asymmetric CSL grain boundary in bcc W (Σ = 27, 35.4°, (1 $\bar{4}$ 1)/($\bar{1}$1 $\bar{4}$ 5)) with an C interstitial, MLFF-screened site, rank 2 out of 77 counting from the most stable, areal solute concentration 0.78 atoms/nm² by RPBE (remark: not checked against measurements) => E$_{seg}$ relative to the most stable site in bulk W (negative if bound) -2.26 eV